Relaxed structures from a DFT study of the Ga vacancy at the Ga core of the 30° Shockley partial in GaP (F-43m)

They can include metastable forms and reference structures, such as a clean host or a free molecule. Learned potentials proposed many of the starting structures, and made any amorphous part.

The defect in the dipole's cell (Ga287P288, charge -3), relaxed in r2SCAN:
575
Lattice="20.6184 -18.908 0.9328 19.5518 18.908 -0.8187 0 0 15.4207" pbc="T T T"
P 12.015 9.048 -0.337
Ga 27.62 9.82 -0.281
P 16.537 5.895 -0.17
Ga 25.454 6.66 -0.201
P 18.742 9.032 -0.155
P 25.409 9.028 -0.204
Ga 14.261 9.829 -0.219
Ga 20.973 9.811 -0.152
P 14.285 12.191 -0.194
P 21.078 2.738 -0.062
Ga 16.606 3.537 -0.106
Ga 23.316 3.508 -0.09
P 23.228 5.88 -0.146
Ga 18.775 6.67 -0.141
P 20.969 12.175 -0.119
Ga 16.525 12.973 -0.125
Ga 23.19 12.958 -0.147
P 23.211 15.321 -0.075
P 16.589 15.334 -0.044
Ga 18.827 16.134 -0.02
P 12.471 -0.44 0.142
Ga 14.63 0.397 0.056
Ga 21.198 0.374 0.053
Ga 25.84 -2.604 0.249
Ga 12.493 -2.808 0.278
P 28.17 -6.653 0.396
Ga 10.313 -6.062 0.449
P 30.407 -3.428 0.409
Ga 30.406 -5.791 0.491
P 10.345 -3.744 0.456
P 8.068 -6.74 0.567
Ga 5.862 -2.788 0.686
Ga 32.66 -2.702 0.83
P 5.907 -0.408 0.822
Ga 3.757 0.429 0.926
P 39.64 -0.405 1.056
Ga 37.427 0.391 1.11
P 32.827 -0.355 1.213
P 4.056 2.778 1.153
Ga 6.325 3.552 1.218
P 6.383 5.912 1.319
Ga 33.112 3.575 1.424
P 33.184 5.935 1.465
Ga 8.638 6.676 1.502
P 9.214 -0.6 1.616
P 10.986 2.7 1.628
P 30.916 2.845 1.57
Ga 28.749 6.703 1.586
P 28.74 9.063 1.624
Ga 10.895 9.874 1.565
P 28.766 -0.437 1.721
Ga 13.217 3.533 1.737
Ga 26.668 3.483 1.654
P 13.163 5.893 1.663
P 26.556 5.878 1.715
Ga 15.406 6.678 1.743
P 15.388 9.039 1.721
Ga 24.304 9.806 1.732
P 17.727 2.746 1.846
P 24.423 2.73 1.835
P 19.889 5.885 1.795
Ga 22.122 6.66 1.78
P 22.081 9.026 1.772
Ga 17.625 9.82 1.771
P 17.637 12.182 1.804
P 24.294 12.17 1.763
Ga 19.867 12.969 1.82
Ga 24.573 0.344 1.863
Ga 19.962 3.521 1.851
P 19.918 15.332 1.899
Ga 22.142 16.132 1.881
P 15.65 -0.4 2.037
P 22.325 -0.398 1.987
Ga 11.306 0.377 1.996
Ga 17.868 0.389 1.996
P 18.003 -16.145 2.113
Ga 20.221 -15.344 2.084
P 20.235 -3.543 2.111
Ga 15.779 -2.759 2.135
Ga 22.467 -2.749 2.105
P 20.29 -12.983 2.161
Ga 15.841 -12.195 2.215
Ga 22.519 -12.191 2.174
P 15.859 -9.833 2.241
P 22.547 -9.831 2.202
Ga 18.078 -9.047 2.201
Ga 24.783 -9.036 2.247
P 18.063 -6.688 2.188
P 24.779 -6.683 2.222
Ga 20.289 -5.898 2.172
P 13.571 -3.562 2.223
P 26.987 -3.521 2.197
Ga 30.799 0.557 2.188
Ga 13.608 -5.925 2.262
Ga 27.015 -5.859 2.295
Ga 9.19 -2.89 2.308
Ga 29.22 -2.619 2.289
P 29.279 -9.856 2.396
Ga 11.41 -9.086 2.364
P 11.401 -6.729 2.396
P 31.531 -6.663 2.452
Ga 6.956 -5.963 2.508
P 6.974 -3.607 2.56
Ga 7.214 0.395 2.63
Ga 33.78 -5.902 2.656
P 33.836 -3.545 2.736
Ga 36.091 -2.775 2.825
P 2.733 -0.405 2.858
Ga 0.531 0.404 2.912
P 36.318 -0.415 3.016
Ga 34.105 0.357 3.097
P 7.498 2.715 3.133
P 34.23 2.749 3.308
Ga 32.078 6.701 3.412
Ga 9.779 3.453 3.479
Ga 29.861 3.654 3.51
P 9.774 5.841 3.462
P 29.847 5.995 3.52
P 12.016 9.045 3.519
Ga 12.015 6.669 3.566
Ga 25.458 6.665 3.637
P 25.415 9.035 3.65
Ga 14.259 9.831 3.637
Ga 27.631 9.823 3.567
Ga 27.842 0.288 3.734
P 14.352 2.742 3.707
P 27.712 2.711 3.65
Ga 23.315 3.511 3.74
P 16.531 5.888 3.686
P 23.233 5.882 3.707
Ga 18.77 6.667 3.714
P 18.743 9.031 3.7
Ga 20.974 9.814 3.703
P 14.279 12.196 3.663
P 20.981 12.18 3.735
Ga 16.519 12.973 3.734
Ga 23.205 12.969 3.707
P 21.082 2.742 3.79
Ga 16.596 3.527 3.754
P 16.575 15.334 3.819
P 23.256 15.337 3.778
Ga 18.81 16.132 3.839
P 19.002 -0.401 3.92
P 25.602 -0.406 3.898
Ga 14.478 0.391 3.935
Ga 21.219 0.381 3.895
P 21.329 -16.136 4.006
Ga 23.565 -15.335 4.02
Ga 19.119 -2.758 4.028
P 12.23 -0.416 4.041
Ga 16.88 -15.357 4.054
P 16.952 -12.988 4.126
P 23.637 -12.975 4.104
Ga 19.17 -12.197 4.096
P 19.193 -9.834 4.126
Ga 21.421 -9.043 4.126
P 21.409 -6.686 4.11
Ga 16.95 -5.908 4.116
Ga 23.645 -5.895 4.133
P 16.9 -3.549 4.059
P 23.59 -3.545 4.063
Ga 12.439 -2.772 4.138
Ga 25.833 -2.743 4.082
Ga 25.88 -12.188 4.17
P 25.915 -9.826 4.189
Ga 14.748 -9.059 4.18
P 14.734 -6.7 4.174
P 28.174 -6.661 4.248
P 12.539 -9.855 4.261
Ga 28.16 -9.028 4.298
Ga 10.258 -5.907 4.312
P 10.22 -3.511 4.326
P 30.459 -3.465 4.267
P 8.059 -6.723 4.422
Ga 30.421 -5.829 4.354
Ga 5.935 -2.788 4.535
P 6.188 -0.419 4.632
Ga 32.724 -2.742 4.679
Ga 3.94 0.401 4.747
Ga 30.977 0.61 4.676
P 39.576 -0.406 4.924
Ga 37.368 0.395 4.986
P 4.088 2.764 4.998
P 33.045 -0.417 5.051
Ga 6.344 3.539 5.059
P 6.393 5.904 5.164
Ga 33.164 3.594 5.263
P 33.198 5.949 5.323
P 30.974 2.859 5.404
Ga 8.643 6.673 5.352
Ga 10.898 9.864 5.425
P 10.942 2.676 5.508
P 13.151 5.876 5.523
Ga 28.75 6.716 5.471
P 28.737 9.07 5.485
Ga 13.196 3.508 5.602
Ga 26.627 3.505 5.571
P 19.89 5.885 5.649
P 26.554 5.885 5.564
Ga 15.398 6.668 5.598
Ga 22.121 6.658 5.632
P 15.384 9.032 5.574
P 22.08 9.023 5.627
Ga 17.623 9.815 5.624
Ga 24.302 9.801 5.586
P 24.288 12.163 5.624
P 29.056 -0.348 5.729
P 17.733 2.746 5.698
P 24.404 2.738 5.691
Ga 19.966 3.523 5.705
P 17.64 12.178 5.655
Ga 19.87 12.968 5.67
P 19.925 15.332 5.744
Ga 22.149 16.138 5.721
P 15.671 -0.405 5.836
Ga 17.882 0.389 5.821
Ga 24.528 0.373 5.814
Ga 20.211 -15.341 5.941
P 22.307 -0.404 5.853
P 17.989 -16.142 5.969
P 20.286 -12.979 6.017
Ga 22.515 -12.184 6.03
P 18.063 -6.685 6.048
Ga 20.289 -5.899 6.032
P 13.574 -3.567 6.045
P 20.233 -3.542 5.973
Ga 15.781 -2.764 5.975
Ga 22.465 -2.758 5.971
Ga 11.175 0.367 6.045
Ga 15.854 -12.187 6.07
P 15.863 -9.827 6.102
P 22.548 -9.824 6.058
Ga 18.082 -9.044 6.06
Ga 24.787 -9.033 6.105
P 24.787 -6.675 6.078
Ga 13.613 -5.929 6.102
Ga 27.031 -5.868 6.149
P 27.002 -3.512 6.058
Ga 29.249 -2.668 6.099
Ga 11.412 -9.089 6.188
P 11.404 -6.735 6.188
P 29.281 -9.86 6.251
P 31.535 -6.674 6.318
Ga 6.95 -5.975 6.375
Ga 9.156 -2.887 6.375
Ga 33.781 -5.906 6.523
P 6.949 -3.624 6.454
P 33.834 -3.546 6.62
P 2.765 -0.397 6.646
Ga 36.086 -2.766 6.694
Ga 0.557 0.406 6.716
Ga 7.082 0.414 6.685
P 36.271 -0.402 6.912
Ga 34.047 0.409 7.021
P 7.46 2.743 7.011
P 9.154 -0.594 7.063
P 34.228 2.779 7.178
Ga 9.756 3.471 7.35
P 9.765 5.852 7.322
Ga 32.077 6.715 7.271
Ga 29.889 3.577 7.365
P 29.865 5.945 7.374
Ga 12.013 6.669 7.424
P 12.018 9.042 7.377
Ga 27.62 9.818 7.428
P 27.705 2.766 7.531
P 16.536 5.895 7.54
Ga 25.451 6.652 7.503
P 25.41 9.021 7.503
Ga 14.263 9.826 7.492
P 14.289 12.188 7.518
Ga 27.902 0.407 7.63
P 14.374 2.743 7.56
P 21.078 2.739 7.649
Ga 16.605 3.538 7.605
Ga 23.309 3.513 7.621
P 23.227 5.879 7.564
Ga 18.773 6.67 7.57
P 18.741 9.032 7.556
Ga 20.971 9.811 7.558
P 20.969 12.175 7.592
Ga 16.528 12.972 7.586
Ga 23.188 12.961 7.562
P 23.211 15.323 7.636
P 25.672 -0.387 7.748
P 16.595 15.332 7.668
Ga 18.832 16.134 7.691
P 18.973 -0.398 7.782
Ga 14.628 0.397 7.768
Ga 21.201 0.379 7.77
P 21.336 -16.135 7.85
Ga 16.889 -15.351 7.918
Ga 23.573 -15.337 7.862
P 16.886 -3.542 7.917
P 23.604 -3.535 7.921
Ga 19.108 -2.755 7.888
P 12.47 -0.441 7.853
P 16.955 -12.983 7.985
P 23.641 -12.977 7.951
Ga 19.174 -12.194 7.954
Ga 25.885 -12.198 8.019
P 19.199 -9.831 7.982
P 25.916 -9.831 8.043
Ga 14.741 -9.053 8.038
Ga 21.427 -9.04 7.983
P 14.721 -6.691 8.032
P 21.417 -6.681 7.966
Ga 16.941 -5.902 7.974
Ga 23.654 -5.89 7.991
Ga 12.492 -2.809 7.989
Ga 25.847 -2.736 7.953
P 12.522 -9.83 8.118
P 28.17 -6.662 8.109
P 30.426 -3.446 8.121
Ga 28.161 -9.034 8.153
Ga 10.313 -6.064 8.159
Ga 30.412 -5.823 8.206
P 10.344 -3.745 8.166
P 8.067 -6.742 8.277
Ga 5.862 -2.788 8.396
Ga 32.691 -2.701 8.539
P 5.906 -0.408 8.533
Ga 3.756 0.429 8.636
P 39.648 -0.405 8.763
Ga 37.439 0.394 8.816
P 32.875 -0.356 8.914
P 4.056 2.778 8.864
Ga 6.325 3.551 8.929
P 6.383 5.912 9.031
Ga 33.149 3.591 9.14
P 33.194 5.947 9.18
Ga 8.638 6.675 9.215
P 9.213 -0.601 9.327
P 10.985 2.7 9.339
P 30.944 2.882 9.303
Ga 28.757 6.713 9.318
P 28.74 9.069 9.337
Ga 10.896 9.87 9.277
Ga 13.217 3.532 9.448
P 13.164 5.892 9.376
P 26.558 5.892 9.428
P 15.388 9.039 9.433
Ga 24.303 9.808 9.439
Ga 26.636 3.517 9.5
P 19.888 5.885 9.505
Ga 15.406 6.677 9.454
Ga 22.12 6.66 9.495
P 22.081 9.025 9.481
Ga 17.625 9.82 9.482
P 17.638 12.182 9.516
P 24.293 12.17 9.47
Ga 19.867 12.969 9.531
P 28.878 -0.373 9.623
P 17.728 2.746 9.556
P 24.414 2.742 9.558
Ga 19.963 3.522 9.568
P 19.919 15.333 9.612
Ga 22.143 16.133 9.593
P 15.651 -0.399 9.747
P 22.342 -0.397 9.701
Ga 11.304 0.376 9.707
Ga 17.869 0.389 9.71
Ga 24.578 0.379 9.695
P 18.007 -16.143 9.822
Ga 20.225 -15.342 9.794
P 20.24 -3.538 9.823
Ga 15.779 -2.758 9.846
Ga 22.474 -2.752 9.835
P 20.292 -12.98 9.871
Ga 15.852 -12.188 9.927
Ga 22.522 -12.189 9.884
P 22.549 -9.828 9.914
Ga 18.083 -9.042 9.913
P 18.067 -6.683 9.898
P 24.781 -6.678 9.937
Ga 20.294 -5.895 9.886
P 13.571 -3.561 9.933
P 26.981 -3.519 9.929
P 15.864 -9.827 9.953
Ga 24.786 -9.036 9.96
Ga 13.609 -5.924 9.973
Ga 27.022 -5.872 10.013
Ga 9.189 -2.89 10.018
Ga 29.219 -2.679 9.978
Ga 30.95 0.624 9.954
P 29.279 -9.856 10.111
Ga 11.413 -9.084 10.078
P 11.402 -6.728 10.107
P 31.533 -6.664 10.169
Ga 6.956 -5.964 10.218
P 6.973 -3.608 10.27
Ga 7.213 0.395 10.34
Ga 33.783 -5.906 10.367
P 33.838 -3.548 10.45
Ga 36.097 -2.775 10.536
P 2.732 -0.404 10.57
Ga 0.53 0.406 10.624
P 36.344 -0.417 10.724
Ga 34.14 0.359 10.815
P 7.497 2.715 10.844
P 34.241 2.751 11.026
Ga 32.084 6.707 11.132
Ga 9.778 3.453 11.191
P 9.774 5.841 11.174
P 29.853 6.004 11.245
P 12.016 9.046 11.232
Ga 29.874 3.665 11.262
Ga 12.015 6.67 11.277
Ga 14.259 9.832 11.348
Ga 27.631 9.826 11.284
P 14.352 2.742 11.418
P 27.717 2.753 11.425
P 16.532 5.888 11.397
P 23.233 5.883 11.418
Ga 18.771 6.667 11.427
Ga 25.453 6.677 11.364
P 18.744 9.031 11.41
P 25.413 9.042 11.355
Ga 20.975 9.814 11.414
P 14.278 12.196 11.376
P 20.981 12.18 11.446
Ga 16.518 12.974 11.445
Ga 23.205 12.968 11.417
P 21.084 2.742 11.502
Ga 16.596 3.527 11.465
Ga 23.316 3.512 11.498
P 16.573 15.334 11.533
P 23.257 15.337 11.488
P 19.011 -0.398 11.627
Ga 14.477 0.391 11.645
Ga 21.233 0.381 11.626
Ga 18.808 16.132 11.551
P 21.329 -16.134 11.717
Ga 23.565 -15.333 11.731
Ga 19.122 -2.755 11.744
P 25.638 -0.38 11.67
Ga 27.88 0.351 11.67
Ga 16.888 -15.354 11.767
P 16.956 -12.985 11.838
P 23.638 -12.973 11.816
Ga 19.174 -12.193 11.808
P 19.197 -9.83 11.837
Ga 21.425 -9.038 11.838
P 21.415 -6.68 11.823
Ga 16.952 -5.905 11.828
P 16.903 -3.546 11.769
P 23.6 -3.533 11.784
Ga 12.439 -2.771 11.848
Ga 25.842 -2.721 11.839
P 12.23 -0.416 11.751
Ga 25.88 -12.185 11.881
P 25.916 -9.821 11.902
Ga 14.751 -9.056 11.893
P 14.736 -6.697 11.885
Ga 23.651 -5.885 11.853
P 12.542 -9.85 11.974
Ga 28.16 -9.02 12.011
P 28.173 -6.648 11.969
Ga 10.258 -5.905 12.024
P 10.22 -3.51 12.036
P 30.428 -3.428 11.986
P 8.059 -6.721 12.133
Ga 30.415 -5.801 12.058
Ga 5.935 -2.788 12.246
P 6.187 -0.419 12.342
Ga 32.715 -2.73 12.383
Ga 30.971 0.549 12.427
Ga 3.938 0.402 12.459
P 39.577 -0.405 12.638
Ga 37.368 0.396 12.705
P 4.087 2.765 12.709
P 33.072 -0.416 12.754
Ga 6.344 3.541 12.769
P 6.393 5.906 12.874
Ga 33.15 3.593 12.978
P 33.201 5.949 13.038
P 30.981 2.836 13.126
Ga 8.642 6.677 13.062
Ga 10.894 9.878 13.131
P 10.943 2.676 13.218
P 13.152 5.877 13.234
Ga 28.747 6.719 13.203
P 28.74 9.075 13.199
Ga 13.197 3.509 13.312
P 26.547 5.908 13.276
Ga 15.398 6.669 13.309
Ga 22.123 6.659 13.348
P 15.384 9.033 13.285
P 22.08 9.024 13.336
Ga 17.624 9.816 13.335
Ga 24.303 9.802 13.299
P 24.288 12.164 13.333
P 17.733 2.746 13.407
P 24.42 2.734 13.414
Ga 19.967 3.521 13.421
Ga 26.654 3.532 13.404
P 19.891 5.884 13.359
P 17.639 12.179 13.366
Ga 19.869 12.968 13.381
Ga 22.149 16.137 13.432
P 15.672 -0.404 13.543
Ga 17.884 0.389 13.528
P 19.924 15.332 13.455
P 22.329 -0.393 13.568
P 29.102 -0.185 13.608
P 17.99 -16.141 13.683
Ga 20.211 -15.34 13.654
P 20.287 -12.978 13.728
Ga 22.517 -12.18 13.741
Ga 20.291 -5.894 13.745
P 20.237 -3.539 13.684
Ga 15.782 -2.763 13.685
Ga 22.469 -2.744 13.7
Ga 24.583 0.356 13.661
Ga 15.854 -12.186 13.782
P 15.865 -9.825 13.813
P 22.551 -9.82 13.769
Ga 18.083 -9.042 13.771
Ga 24.789 -9.02 13.817
P 18.065 -6.683 13.759
P 24.795 -6.661 13.793
Ga 13.614 -5.927 13.813
P 13.575 -3.566 13.755
P 27.012 -3.466 13.794
Ga 29.232 -2.507 13.807
Ga 11.176 0.367 13.756
Ga 11.413 -9.086 13.902
P 11.405 -6.732 13.898
Ga 27.034 -5.82 13.868
P 29.28 -9.855 13.961
P 31.527 -6.658 14.024
Ga 6.95 -5.974 14.086
Ga 9.157 -2.887 14.086
Ga 33.774 -5.899 14.232
P 6.949 -3.623 14.165
P 33.82 -3.543 14.329
Ga 36.073 -2.765 14.403
P 2.764 -0.397 14.358
Ga 0.555 0.405 14.431
Ga 7.083 0.414 14.395
P 36.259 -0.401 14.628
Ga 34.027 0.406 14.747
P 7.46 2.744 14.721
P 9.155 -0.593 14.773
P 34.221 2.777 14.892
P 9.765 5.854 15.031
Ga 32.06 6.707 14.98
Ga 9.756 3.473 15.059
Ga 29.769 3.513 15.066
P 29.865 5.911 15.082
Ga 12.012 6.674 15.132
P 27.683 2.555 15.21
P 14.375 2.743 15.27
P 18.968 -0.398 15.489
P 25.88 -0.283 15.493
P 21.336 -16.136 15.562
Ga 16.88 -15.354 15.631
Ga 23.573 -15.336 15.573
P 16.884 -3.543 15.627
P 23.62 -3.525 15.631
Ga 19.107 -2.755 15.596
P 16.952 -12.986 15.696
P 23.641 -12.976 15.661
Ga 19.17 -12.195 15.665
Ga 25.885 -12.195 15.729
P 19.197 -9.833 15.693
Ga 14.738 -9.054 15.748
Ga 21.424 -9.039 15.694
P 14.72 -6.692 15.742
P 21.417 -6.682 15.676
Ga 16.94 -5.903 15.684
Ga 23.651 -5.873 15.702
P 12.521 -9.833 15.828
P 25.917 -9.829 15.753
Ga 28.159 -9.022 15.861
